Computed values

formula  symmetry  theory  remark  result
Na5Ca7Co4N12  Pm  HSE06 hybrid DFT  -  calculated E_gap 1.3 eV
RbKGa2O4  I-4, #82  HSE06 hybrid DFT  -  V/N 16 Å3/atom
Gd7Cu16TaO32  P2, #3  r2SCAN+U  the magnetic order is undecided  maximum local magnetic moment 6.88 μB; saturation magnetic polarisation Js 0.44 T; E(lowest non-FM order) − E(FM) -2 meV per magnetic atom
Nb3W2Si3C (100)  C2/m, #12  r2SCAN+rVV10  -  workfunction 4.7 eV
HfPt6Sn  P4/mmm, #123  r2SCAN meta-GGA  -  incompressibility 230 GPa
Li2Ba3Cu2MgGe2SiS12  P1  HSE06 hybrid DFT  -  calculated smallest valence-to-conduction band separation at the same k-point 3.39 eV
Cs5Ir14O28  P-6  r2SCAN meta-GGA  the magnetic order is undecided  net magnetization 0.2 μB/atom
Rb4PbO4  P-1, #2  G0W0 with spin-orbit coupling  -  calculated E_gap 4.0 eV